Calculated properties

amorphous indium zinc oxide with an atomic In:Zn ratio of 2:1, In atom (bonded to 6 O; 3.84 Å from the defect) at an O vacancy (charge +2; the missing O was bonded to 3 In and 1 Zn; nearest metals In at 2.0 Å, Zn at 2.4 Å, In at 2.5 Å, In at 2.6 Å and Zn at 3.2 Å); LAK on r2SCAN geometries (remark: such values missed their lab check, which had only other elements; a learned potential made the glass); quadrupole coupling C_Q of ¹¹⁵In 176 MHz
3C-SiC [F-43m], Be on Si's site, charge -1, 1 unpaired electron; HSE06 (partly with r2SCAN force constants) + T-matrix (remark: not checked against measurements; the defect's scattering is probably a little low; a charged defect's resonance can depend on the cell's size; leaves out scattering by the defect's spin or reorientation; from a small supercell, whose images affect the defect strongly); lowest resonant phonon-scattering frequency (sharp or broad, from the scattering phase shifts) 12 THz
tetragonal rutile SnO2, defect pair of a Sb atom occupying a Sn lattice site and an In atom occupying a Sn lattice site, charge +1, spin 1/2, about Cs symmetry, nucleus: Sn with 6 O at 2.04 to 2.12 Å, 4.88 Å from the atom with the most spin, mean of 2 alike; PBEsol on HSE06 geometries (remark: the isotropic part lacks core polarization); isotropic ¹¹⁹Sn hyperfine coupling a 22.8 MHz; axial ¹¹⁹Sn hyperfine coupling b (A∥ = a + 2b) -0.18 MHz
reaction Co(CO)2* → Co(CO)* + CO* on Al/Co-terminated CoAl(110) precovered with 6.6 CO per nm², surface cell area 0.91 nm²; rev-vdW-DF2 (remark: this method missed its lab check on clean surfaces' barriers; the program warned about an electronic state; the layer rearranges into a higher form than its reference, and a lower one may exist); activation barrier from the adsorbed reactant 0.87 eV
bond scission in SiF4* yielding SiF3* + F* on Si-terminated Mo3Si(110) after adsorption of an additional 14.8 Si atoms nm⁻², surface cell area 1.35 nm²; rev-vdW-DF2 (remark: the layer has a lower arrangement that the search missed); F-Si distance in the transition state (breaking bond) 1.87 Å; magnitude of the transition state's imaginary frequency (rigid slab) 110 cm-1; net Bader charge on the adsorbate in the transition state -0.67 e; zero-point correction to the forward barrier -0.05 eV
substitutional nitrogen (N_O) near the interface in an amorphous Al2O3-on-InGaZnO4 stack, both layers amorphous, 2.7 Å into the amorphous InGaZnO4 from interface 2, at a site bonded to 1 Ga + 2 In + 1 Zn, Fermi level at the VBM of amorphous InGaZnO4, against N2 molecules and O2 molecules; r²SCAN (remark: one site in one model; includes a wider rearrangement of the stack; not checked against measurements); formation energy (charge +2) 1.86 eV; formation energy (charge +1) 3.10 eV; formation energy (charge -1) 5.13 eV
ZnInGaO4 [R3m], As interstitial defect, ordered approximant, net defect charge +3 e; GGA-PBEsol (remark: its small supercell probably lowers the symmetry; rough, as an atom is too loosely held to be harmonic); on-site force constant of As (softest direction) 21.2 eV/Å²; on-site force constant of As (intermediate direction) 21.2 eV/Å²; on-site force constant of As (stiffest direction) 23.2 eV/Å²
an O vacancy holding one H in amorphous In-Ga-Sn-Zn oxide (In:Ga:Sn:Zn = 2:1:1:2), Fermi level at the conduction band minimum, against ½O2 and ½H2; HSE06 (relaxed in HSE06) (remark: a learned potential made the glass; not checked against measurements; some of its traps are shallow in r2SCAN, and may ionise in a larger cell; at some sites another trap is over 1 eV lower); standard deviation over sites of the formation energy (charge -1) 0.52 eV
amorphous In-Ga-Zn oxide (In:Ga:Zn = 10:1:1), In atom (bonded to 6 O; to 5 O without the defect; 2.03 Å from the defect) at an O vacancy (charge +2; the missing O was bonded to 4 In; nearest metals In at 2.0 Å, In at 2.2 Å, In at 2.3 Å, In at 2.3 Å and Ga at 3.4 Å); HSE06 on r2SCAN geometries (remark: such values missed their lab check, which had only other elements; a learned potential made the glass); quadrupole coupling C_Q of ¹¹⁵In -122 MHz
gas-phase reaction HfCl4 + HBr → HfBrCl3 + HCl; ωB97X-D3(BJ); reaction entropy at 298 K and 1 bar 8.6 J/(mol K); zero-point contribution to the reaction enthalpy 0.8 kJ/mol
amorphous indium gallium oxide with an atomic In:Ga ratio of 2:1, O atom (bonded to 2 In and 2 Ga; 3.54 Å from the defect) at two interstitial H from a split H2 (charge 0; as one H on metal and a hydroxyl; the metals nearest to either H are In at 1.8 Å, Ga at 2.6 Å, In at 2.7 Å, In at 2.7 Å and In at 2.8 Å); HSE06 on r2SCAN geometries (remark: such values missed their lab check; a learned potential made the glass); quadrupole coupling C_Q of ¹⁷O -3.36 MHz
diamond(100)-2×1, clean, symmetric-dimer model, C atom (in C2H3O2; bonded to 2 O and C, and to C of the surface) of reacted acetic acid (split into C2H3O2 (on C) and H (on C)), adsorbate coverage of 0.99 per nm²; r2SCAN+rVV10 (remark: other products may be lower); shortest bond length C-O 1.45 Å; longest bond length C-O 1.48 Å; bond length C-C 1.49 Å; bond length C-C (to the surface) 1.54 Å; height above the adsorbate-free surface's top heavy atom 1.5 Å
Ir_Al in RuAl(100) (Al-terminated, top-plane site); RPBE on rescaled rev-vdW-DF2 geometries (remark: the same calculation in rev-vdW-DF2 missed its lab check on pure metals); substitution energy (Ir taken from solid Ir, Al returned to solid Al) 2.15 eV; segregation energy (from the like site 5.8 Å deep, negative if this site is favored) 0.05 eV
Si, defect pair of Te on a lattice site and Te on a lattice site, total magnetization (μB): 0 for q = +2, 1 for q = +1; HSE (remark: it has rearranged away from the named sites); mass-weighted displacement ΔQ between the charge states (+2/+1) 1.04 amu^½ Å; largest displacement of an atom between the charge states (+2/+1) 0.08 Å
IrAl [Pm-3m], Br interstitial defect, in equilibrium with Br2 at 1 bar, compound phases excluded; RPBE on rescaled r2SCAN geometries (remark: not checked against measurements; the real crystal is probably full of vacancies, unlike this ideal one; the small cell strains the interstitial, raising its energy); log10 of the solubility in Br atoms per host atom (100 °C) -142.4; log10 of the solubility in Br atoms per host atom (400 °C) -80.8; log10 of the solubility in Br atoms per host atom (800 °C) -52.2
ZnO (space group P6_3mc) doped with 5.9×10²⁰ cm⁻³ of La replacing 1.39% of the Zn atoms, neutral dopants on a regular lattice, r2SCAN cell of the dopant-free crystal, SOC off; r²SCAN (remark: not checked against measurements); shift on doping of the lowest level into which the valence band edge splits -0.250 eV; spectral weight of the lowest level into which the valence band edge splits 10 %; shift on doping of the second-lowest level into which the valence band edge splits 0.023 eV; spectral weight of the second-lowest level into which the valence band edge splits 85 %
MoN [Pnma], one O atom captured by the N monovacancy, oxygen with 6 Mo and 3 N in its coordination shell; r²SCAN (remark: rough, from a coarse k-mesh); relaxation volume 2.0 Å³
the aqueous oxidation of the Ge-Ge bond of GeH2(GeH3)-GeH3 (a cluster model of germanium) by HO2⁻, 6 further explicit waters, etchant at 1 mol/L, one-step oxidation; LC-ωPBE-D3(BJ)/SMD//B3LYP-D4 (remark: this method missed its lab check); Gibbs energy of the reactant complex relative to the separated reactants (25 °C) 18.1 kJ/mol; Gibbs energy of the transition state relative to the separated reactants (2 Ge-O bonds form, Ge-Ge breaks and O-O breaks, 25 °C) 153.1 kJ/mol; Gibbs energy of the product complex relative to the separated reactants (25 °C) -319.0 kJ/mol
reaction CH3OH* → CH3* + OH* on Ru(0001) precovered with 5.9 CH3 per nm², surface cell area 1.02 nm²; RPBE//rev-vdW-DF2; reverse activation barrier from the separately adsorbed products 1.96 eV; energy of the transition state relative to the gas-phase reactant 1.67 eV; energy of the transition state less that on the clean surface, both relative to the gas -0.03 eV
MoP [P-6m2], one O atom captured by the Mo monovacancy; PBEsol on rescaled r2SCAN geometries (remark: not checked against measurements); log10 of the vacancies per host atom needed to trap half of the O (100 °C) -16.0; log10 of the vacancies per host atom needed to trap half of the O (400 °C) -9.3; log10 of the vacancies per host atom needed to trap half of the O (800 °C) -6.3
a-InGaZnO (In:Ga:Zn = 1:3:2), O atom (bonded to 1 In and 2 Ga; 3.54 Å from the defect) at interstitial H (charge -1; as a hydroxyl; nearest metals Ga at 2.4 Å, Zn at 2.4 Å, In at 2.7 Å, Ga at 3.0 Å and Ga at 3.0 Å); LAK on r2SCAN geometries (remark: such values missed their lab check; a learned potential made the glass; metals trap two of the electrons, and in HSE06 such forms are almost never as stable as charge +1; the sign means little, as η is near 1); quadrupole coupling C_Q of ¹⁷O 3.88 MHz
SiH2I on nickel-terminated δ-Ni2Si(100) (axes b < a < c) with a pre-existing PF3 coverage of 2.9 per nm², surface cell area 1.05 nm²; optB88-vdW//rev-vdW-DF2 (remark: the same calculation in rev-vdW-DF2 missed its lab check on clean surfaces; the layer rearranges into a higher form than its reference, and a lower one may exist); formation energy (against SiH4(g), HI(g) and H2(g)) -2.54 eV
gaseous SnFCl2, name: dichlorofluorotin; binary-encounter-Bethe (BEB) theory on G0W0 levels//ωB97X-D3(BJ) (remark: not checked against measurements); electron-impact ionization rate coefficient (Maxwellian electrons, kT = 2 eV) 1.8e-16 m³/s; electron-impact ionization rate coefficient (Maxwellian electrons, kT = 3 eV) 1.8e-15 m³/s; electron-impact ionization rate coefficient (Maxwellian electrons, kT = 5 eV) 1.4e-14 m³/s; electron-impact ionization rate coefficient (Maxwellian electrons, kT = 10 eV) 7.5e-14 m³/s
thermal ALD of CuAl on Al/Cu-terminated η2-CuAl(001) (axes b < c < a) from [Cu(Me-amd)]2, then Al(CH3CH(CH2)CH3)3, doses: 10 Pa for 2 s then 100 Pa for 10 s, with 5 s purges, Me-amd: N,N'-dimethylacetamidinate; a mean-field microkinetic model on RPBE//rev-vdW-DF2 (worse than guessing on published processes) (remark: this model missed its lab check; growth from the precursor alone may be false; the precursor already loosens a ligand as it lands; the model has no sink for the precursor's carbon, so any that stays limits growth; no growth of CuAl, with solid AlN favoured; that may be false, as this functional puts deposition too far uphill); net Al growth per cycle (100 °C) 0.00 atoms/nm²; net Cu growth per cycle (100 °C) 0.00 atoms/nm²; net Al growth per cycle (200 °C) 0.00 atoms/nm²; net Cu growth per cycle (200 °C) 0.027 atoms/nm²
conversion of aqueous [VO(H2O)5]²⁺ to [VO(C2H4NO2)(H2O)3]⁺ with uptake of one C2H4NO2⁻ and loss of 2 H2O, ligand, in any protonation state: glycinate; ωB97M-V/C-PCM//B3LYP-D4 with no outer waters (remark: the same calculation in ωB97M-V/SMD missed its lab check); log10 of the binding constant at 25 °C 26.5
a-InGaZnO (In:Ga:Zn = 1:2:1), Zn atom (bonded to 4 O at 1.92 to 1.99 Å), sample 5, generated by quenching, no defect introduced; LAK on r2SCAN geometries (remark: such values missed their lab check; a learned potential made the glass); quadrupole coupling C_Q of ⁶⁷Zn 17.6 MHz
interstitial H near the HfO2/GaN(0001) interface, depth 1.3 Å in a-HfO2 from interface 1 (Ga-face GaN (0001) against HfO2), coordinated by 1 O at q = +1, by 2 Hf at q = -1, EF = E_VBM(GaN), H2-molecule reference; HSE (remark: one site in one model; not checked against measurements); formation energy (charge +1) -2.93 eV
hexagonal La2O3, Ge atom occupying a La lattice site, total magnetization (μB): 1 for q = 0, 0 for q = -1, metastable minimum for q = 0; HSE (remark: one charge is never the lowest (negative U); the host also self-traps holes; from an extrapolated curve; such barriers missed their lab check, and real ones can be far lower); classical capture barrier from the configuration-coordinate curves (hole capture at charge -1) 0.35 eV
ordered GeSe0.25S0.75 [P-1], As atom occupying a S lattice site, ordered alloy, Wyckoff position 2i, coordinated by 3 Ge at an average distance of 2.44 Å; DD-RSH-CAM; distance from the As atom to its nearest neighbour, Se (charge +1) 2.49 Å; displacement of the As atom from the lattice site (charge +1) 0.62 Å; distance from the As atom to its nearest neighbour, Ge (charge 0) 2.50 Å; displacement of the As atom from the lattice site (charge 0) 0.18 Å; distance from the As atom to its nearest neighbour, Ge (charge -1) 2.53 Å; displacement of the As atom from the lattice site (charge -1) 0.21 Å
clean Co(0001) surface, N atom (in C6H18N3Ti; bonded to 2 C and Ti, and to Co of the surface) of the adsorbed product of the step Ti(NMe2)4 → Ti(NMe2)3* + NMe2*, adsorbate coverage of 1.19 per nm²; r2SCAN on r2SCAN+rVV10 geometries (remark: the product may have lower forms); Bader charge of N (ground state) -1.21 e; Bader charge of N (with the core hole, counting its charge) -1.19 e; adsorbate's gain of Bader electrons with the core hole (which overstates the charge transfer) 0.68
bare monoclinic ZrO2(-111), ordered monolayer of the carboxylic acid C12H24O3 (R-COOH → RCOO* + H*, R = 11-hydroxyundecyl, H* on a surface anion), 2.25 molecules per nm², 1 per cell; rev-vdW-DF2 (remark: not checked against measurements); reaction energy per molecule (from the uncoated surface and the gas, negative if favourable) -3.14 eV; reaction energy per area (from the uncoated surface and the gas, negative if favourable) -7.1 eV/nm²
β-Ga2O3 [C2/m], defect pair of the Ga vacancy and a Hf atom occupying a Ga lattice site, Ga sites with 4 O ligands, mean bond length 1.84 Å, and 4 O ligands, mean bond length 1.84 Å, net spin moment 2 μB when the charge is +2 and 1 μB when it is +1; r2SCAN + one-dimensional multiphonon theory with HSE06 coupling (remark: the spin is unsure; one charge is never the lowest (negative U); the pair isn't bound at some charges; one vibration describes it poorly; the host also self-traps holes; other routes probably dominate; the repulsion is overstated; such values missed their lab check badly, and real capture can be far faster); direct multiphonon capture cross-section at 300 K (hole capture at charge +1) 1.7e-23 cm²